First-principles data

amorphous InGaZnO4 of low density (5.53 g/cm³), O atom (neighbours Ga at 1.98 Å (which has 5 O), Zn at 2.03 Å (4 O), Zn at 2.07 Å (4 O), In at 2.17 Å (6 O); 2.48 Å from the defect) at interstitial H (charge 0; as H on metal; nearest metals Zn at 1.7 Å, Zn at 1.7 Å, Ga at 3.0 Å, Zn at 3.3 Å and In at 3.4 Å)
functional: LAK on r2SCAN geometries
remark: a learned potential made the glass; the structure isn't a minimum in HSE06; this form is never the stable one in HSE06
¹⁷O isotropic hyperfine coupling constant: -41.5 MHz
principal value of A(¹⁷O) with the smallest magnitude: -24.3 MHz
intermediate-magnitude ¹⁷O A-tensor principal component: -24.8 MHz
¹⁷O hyperfine tensor eigenvalue of greatest magnitude: -75.3 MHz